Computed values

formula, space group, system, method, result
O3Sr, Aea2, p-type transport, r²SCAN + SOC, (PF/τ)_max (300 K) 5.8 ×10¹⁰ W/(m K² s); (PF/τ)_max (600 K) 15 ×10¹⁰ W/(m K² s); (PF/τ)_max (900 K) 23 ×10¹⁰ W/(m K² s)
AlGaMgS4, I-4, -, DFT (r2SCAN), rms thermal displacement of S atoms parallel to c at 298 K 0.108 Å; S RMS displacement ⊥ c at 298 K 0.102 Å
X2-Sc2SiO5, C2/c, holes, HSE06 + SOC, Seebeck coefficient α for a doping density of 1e+18/cm³ at 900 K 794 μV K⁻¹; Seebeck coefficient α for a doping density of 1e+19/cm³ at 900 K 596 μV K⁻¹; Seebeck coefficient α for a doping density of 1e+20/cm³ at 900 K 397 μV K⁻¹; Seebeck coefficient α for a doping density of 1e+21/cm³ at 900 K 196 μV K⁻¹
Cu3GdO8Pb2Sr2, P4/mmm, -, DFT (r2SCAN), mean atomic volume 14.4 Å³/atom
As2CoZr6, P-62m, -, DFT (r2SCAN), percentage change in lattice constant a for a volume change of 1% 0.32; relative change in cell parameter c (%) for a relative volume change of 1% 0.36
N3Sr3V, Cmcm, -, DFT (r2SCAN), average phonon frequency of the Sr atoms 130 cm^-1; average phonon frequency of the V atoms 325 cm^-1; average phonon frequency of the N atoms 399 cm^-1
CrS14Si2Y6, P1, -, DFT (r2SCAN), heat of formation -1.86 eV per atom
H3LiO5S, Pna2_1, -, DFT (r2SCAN), ion-clamped dielectric constant 2.23; ε_ionic 3.84; refraction index 1.49; optical anisotropy Δn 0.045; reflectance in the transparent region below the gap 0.039; electronic polarizability 6.87 Å³ per formula unit
AuCuS4, P2/c, -, HSE06 + SOC, undoped electrical conductivity over relaxation time along the best-conducting direction at 600 K 0.0091 ×10¹⁸ per Ω m s; undoped electrical conductivity over relaxation time along the best-conducting direction at 900 K 0.20 ×10¹⁸ per Ω m s; second-largest eigenvalue of the σ/τ tensor at zero doping and 600 K 0.0077 ×10¹⁸ per Ω m s; second-largest eigenvalue of the σ/τ tensor at zero doping and 900 K 0.16 ×10¹⁸ per Ω m s; undoped conductivity-to-relaxation-time ratio in the third most conductive principal direction at 600 K 0.0035 ×10¹⁸ per Ω m s; undoped conductivity-to-relaxation-time ratio in the third most conductive principal direction at 900 K 0.072 ×10¹⁸ per Ω m s
CaN2Sn, R-3m, -, DFT (r2SCAN), heat capacity per unit mass at constant volume and 298 K 0.424 kJ/(kg K)
As2InO8Sc, I-4m2, -, DFT (r2SCAN), rms thermal displacement of Sc atoms parallel to c at 298 K 0.064 Å; Sc RMS displacement ⊥ c at 298 K 0.069 Å; rms thermal displacement of In atoms parallel to c at 298 K 0.063 Å; In RMS displacement ⊥ c at 298 K 0.067 Å; rms thermal displacement of As atoms parallel to c at 298 K 0.052 Å; As RMS displacement ⊥ c at 298 K 0.065 Å
CaMg2N4W, Pmn2_1, T/K = 600, DFT (r2SCAN), κph ∥ a 9.8 W m-1 K-1; b-direction phonon thermal conductivity kph 6.0 W m-1 K-1; c-axis phonon thermal conductivity kph 7.8 W m-1 K-1